Simulation summary

Calculations on tetragonal TiRu5Al4 [P4/mmm] with DFT-HSE06 yield a calculated VBM–CBM gap of 0.00 eV.

Calculations on monoclinic In2GaTeSe2 [Cm] with HSE06+D3 yield a unit-cell parameter a of 21.00 Å, a length of lattice vector b of 4.039 Å, a length of lattice vector c of 9.017 Å, a density of 5.262 g/cm3, a nearest-neighbor distance averaged over all atoms of 2.619 Å and an angle between the a and c axes of the conventional cell of 105.1 °.

Calculations on monoclinic CuNiO2 [C2/m] with DFT-HSE06 (remark: doubtful) yield a highest spin magnetic moment among all atomic sites of 1.657 μB.

Calculations on the point defect Tl_Al (site 2 of 2) in monoclinic In4GaAl3P8 [Cm] (on 1 of 6 sublattice sites) with DFT (LDA) (remark: doubtful: it includes the strain energy of another functional's geometry) yield a substitution energy E_sub of 1.67 eV.

With DFT-PBEsol, we obtain for orthorhombic V3Pd6CuAg2 [Cmmm] a heat of formation of -0.18 eV atom⁻¹.

With HISS+SOC, we obtain for the (11-20) surface of BaNiF6 [R-3m] (11.0 Å film) an E_vac − E_VBM of 11.44 eV.

Calculations on orthorhombic Li4Mn2Br7Cl [Imm2] (two widely spaced dopants) with mBEEF (remark: doubtful: it includes the strain energy of another functional's geometry) yield a defect–defect interaction energy (negative if attractive) of 0.022 eV.

With DFT-PBEsol, we obtain for a thin film exposing the (001) face of Ru2Co3 (parent-cubic {110} orientation, thickness of about 13 Å, with replacement of the outermost ruthenium by copper) a magnetization M of 0.89 μB per atom.

With DFT-r2SCAN, we obtain for rhombohedral Hf3Zr3TiN8 [R-3m] a D(E) averaged from about 0.4 eV below to about 0.4 eV above EF of 0.234 states/eV per atom.

With DFT-r2SCAN, we obtain for Ba2UMnS2O4 [I4/mmm] (remark: doubtful: the cell and its end members may not have kept one structure) a ΔH_mix relative to Ba2UMnO6 (Fm-3m) and Ba2UMnS6 (Fm-3m) of 52.22 meV per atom.

Calculations on the point defect Hg_Al (next to 1 Cl) in monoclinic Al2Te2ClI [Cm] (on 1 of 12 sublattice sites) with DFT (LDA) yield a calculated largest energy gap near the Fermi level of 1.502 eV and a calculated energy separation between the highest filled and lowest empty states of 0.000 eV.

Calculations on orthorhombic VCoGe [Pnma] with r2SCAN+rVV10 yield a D(E) averaged from about 0.4 eV below to about 0.4 eV above EF of 0.764 states/eV per atom.

Calculations on Ag substituting for Ti in TiO2-II [Pbcn] (12.5% Ag) with DFT-r2SCAN yield a total spin moment ms of the cell of 1 μB and a highest spin magnetic moment among all atomic sites of 0.348 μB.

With HLE16, we obtain for trigonal RbK3Na2As2 [P3m1] a directional harmonic mean hole mass ⟨1/mh*⟩⁻¹ of 1.195 m_0.

Calculations on the monoclinic HgZn3SSe3 (010) surface [Cm] (10.0 Å thin film) with DFT-PBEsol yield a calculated VBM–CBM gap of 1.33 eV.

With r2SCAN+rVV10, we obtain for monoclinic ZrTi3Co4Ge4 [Cm] a calculated VBM–CBM gap of 0.00 eV.

Calculations on the cubic TiAu2Al (110) surface [Fm-3m] (11.3 Å thin film) with MS-PBEl yield a vacuum work function of 4.56 eV.

With DFT-PBEsol, we obtain for the point defect H_i^0 in rhombohedral NiCu [R-3m] (36-site supercell, μ_Ni at the Ni-rich limit) a defect formation energy of -0.29 eV.

With r2SCAN+SOC, we obtain for the orthorhombic NbMo4 (010) surface [Fmmm] (6.7 Å thin film) (remark: doubtful: it includes the strain energy of another functional's geometry) a surface formation energy of 2.97 J/m2.

Calculations on the inverse trirutile Cr2TeO6 (001) surface (18.3 Å thin film) with DFT-PBEsol yield a vacuum work function of 6.50 eV.

With DFT-PBEsol, we obtain for the orthorhombic YbCeSe3 (100) surface [Cmcm] (6.0 Å thin film) an electron affinity of 4.73 eV.

Calculations on S substituting for Cl (site 4 of 4) in KMo2O2Cl7 [C2/c] (1 in 14) with DFT-PBEsol yield a calculated energy separation between the highest filled and lowest empty states of 0.673 eV.

Calculations on the point defect Cu_Pt in orthorhombic Y4PtAl3 [Pmm2] (on 1 of 4 sublattice sites) with DFT-r2SCAN yield a unit-cell parameter a of 3.876 Å, a length of lattice vector b of 4.405 Å, a length of lattice vector c of 11.32 Å, an average bond length at the dopant site (9 nearest neighbors) of 2.984 Å and a change in cell volume per atom of -0.031 %.

Calculations on the hexagonal BaTlSb (10-10) surface [P6_3mc] (12.6 Å thin film) with DFT-PBEsol yield an E_vac − E_VBM of 3.24 eV.